Simulation summary

crystal	symmetry	system	theory	remark	result
zinc selenide	F-43m, #216	substitutional Fe solute on the Zn site at a coherent (111) twin boundary, ortho-twin, in the +1 charge state	r2SCAN	not checked against measurements	dopant segregation energy at the site closest to the fault plane, taken from the side of the polar fault with the lower dopant energy, negative values meaning segregation is favored -0.004 eV
iridium	Fm-3m, #225	rhodium on the iridium sublattice at the γ<sub>us</sub> configuration for (111) slip by 1/6[11-2]	RPBE on r²SCAN geometries	not checked against measurements	segregation energy at the site closest to the fault plane (negative = bound) -0.052 eV
substitutional C atom in the top layer of Ti(0001)	-	C moves off-site on relaxation	rev-vdW-DF2	this method missed its lab check on pure metals; magnetic, but relaxed without spin; a whole plane shifted sideways, so it may depend on the slab's size; reference state: metastable, as a structure with a displaced host atom lies over 1 eV lower	segregation energy E<sub>seg</sub> with respect to the same type of site at a depth of 4.5 Å (negative if this site is favoured) -1.38 eV
single B-for-Nb substitution 0.7 Å under the terminating Si plane of NbSi<sub>2</sub>(10-12)	-	B moves off-site on relaxation	RPBE on rescaled rev-vdW-DF2 geometries	the same calculation in rev-vdW-DF2 missed its lab check on pure metals; metastable, as the impurity lies over 1 eV lower away from the site; reference state: metastable, as the impurity lies lower away from the site	segregation energy E<sub>seg</sub> with respect to the same type of site at a depth of 4.1 Å (negative if this site is favoured) -1.60 eV
gallium arsenide	F-43m, #216	Sc_Ga at the ESF on the (111) plane, in the q = 0 charge state	PBEsol on rescaled r²SCAN geometries (VASP)	not checked against measurements	segregation energy at the site closest to the fault plane (negative = bound) -0.070 eV
copper	Fm-3m, #225	substitutional Ca solute on the Cu site at a coherent (111) twin boundary	r2SCAN	not checked against measurements	segregation energy at the site closest to the fault plane (negative = bound) -0.039 eV
Ru	Fm-3m	Cd on Ru's site at the intrinsic stacking fault on (111)	RPBE on rescaled r²SCAN geometries (VASP)	not checked against measurements; the reference site may not be converged	segregation energy at the site closest to the fault plane (negative = bound) 0.707 eV; ΔE<sub>seg</sub> (most favorable site near the fault, negative = segregation favored) -0.093 eV
single N-for-Co substitution 0.1 Å under the mixed Co–Si termination of CoSi(100)	-	N moves off-site on relaxation	r²SCAN+rVV10 on rescaled rev-vdW-DF2 geometries	the same calculation in rev-vdW-DF2 missed its lab check on pure metals; the slab may have a lower magnetic state	segregation energy E<sub>seg</sub> with respect to the same type of site at a depth of 4.3 Å (negative if this site is favoured) -3.17 eV
rhodium	Fm-3m, #225	Ag_Rh at the (111) intrinsic stacking fault	PBEsol on r²SCAN geometries	not checked against measurements	segregation energy at the site closest to the fault plane (negative = bound) -0.097 eV
gallium antimonide	F-43m, #216	Mn_Ga at the (111) intrinsic stacking fault, in the q = -1 charge state	PBEsol on r²SCAN geometries	not checked against measurements	dopant segregation energy at the site closest to the fault plane, taken from the side of the polar fault with the lower dopant energy, negative values meaning segregation is favored -0.010 eV
aluminum nitride	P6<sub>3</sub>mc, #186	V_N at the I<sub>1</sub> basal-plane stacking fault on (0001), in the q = +1 charge state	PBEsol on r²SCAN geometries	not checked against measurements	dopant segregation energy at the site closest to the fault plane, taken from the side of the polar fault with the lower dopant energy, negative values meaning segregation is favored 0.167 eV; minimum segregation energy over sites near the planar fault, for the side of the polar fault on which the defect has the lower energy, negative if bound to the fault 0.007 eV
single Cl-for-Ti substitution 0.2 Å under the mixed Si–Ti termination of Ti<sub>5</sub>Si<sub>3</sub>(0001)	-	Cl moves off-site on relaxation	RPBE on rescaled rev-vdW-DF2 geometries	the same calculation in rev-vdW-DF2 missed its lab check on pure metals; reference state: not fully relaxed	segregation energy E<sub>seg</sub> with respect to the same type of site at a depth of 5.1 Å (negative if this site is favoured) -2.76 eV